DFT results

## (100)-oriented ordered PtGe0.5Si0.5 surface (space group #31), 5.5 Å slab
PBE results
surface energy: 1.21 J/m²

## ordered Hf0.5Zr0.5S2 (space group #12), two-dimensional structure, layer count 2
HSE06@PBE results
calculated smallest direct gap: 2.007 eV

## BiScSTe2 (space group R3m), neutral Te-on-Bi antisite (site 2 of 2), 30-atom cell
PBE+D3(BJ) results
density of states within about 0.4 eV of the Fermi level: 0.225 states/eV per atom

## Hf2TiSe6 (space group #12)
rev-vdW-DF2 results
volume: 23.8 Å³ per atom

## ScGaY2N4 (space group #6)
PBEsol results
static permittivity: 15.5

## Rh, (311)-cut slab, thickness: approx. 11 Å
PBE results
density of states within about 0.2 eV of the Fermi level: 1.509 states/eV per atom

## Cd3Se2Te (space group #156)
PET-OMat-S (machine-learned potential) results
energy of formation: -0.56 eV per atom

## AlBNSb (space group #160)
PBEsol results
lattice constant a: 3.398 Å
lattice constant c: 17.32 Å

## HfSe2, I substituting for Se in a sheet, under -0.8% of biaxial strain in its plane, 1 in 24
SevenNet-0 (machine-learned potential) results
substitution energy: 0.28 eV

## (11-20)-oriented CuZnS2 surface (space group #156), 7.5 Å slab
PBE results
work function: 5.80 eV

## (0001)-oriented β-Si3N4 surface (space group #176), 4.4 Å slab
HSE06@PBE results
calculated smallest direct gap: 2.752 eV
measured: bulk Si3N4 (γ, spinel, Fd-3m): band gap = 5.05 eV (direct)

## TiSnS2Se2, sheet
PBEsol results
remark: doubtful
work function: 5.64 eV

## (100)-oriented tetragonal WO3 surface (space group #130), 7.9 Å slab
r2SCAN results
ionization potential: 8.93 eV

## NbW3S5Se3 (space group #8), two-dimensional structure, layer number N = 1
PBE+D3(BJ) results
cleavage energy: 0.61 J/m²

## HfPtSe2Te2, neutral tellurium-on-selenium antisite (Te_{Se}) (next to 1 Hf and 2 Pt) in a sheet, 36-site supercell, all Δμ = 0 relative to the elemental phases
PET-OMat-S (machine-learned potential) results
defect formation energy: 0.13 eV

## ScTaC2 (space group #166)
PBEsol results
density of states within about 0.2 eV of the Fermi level: 0.149 states/eV per atom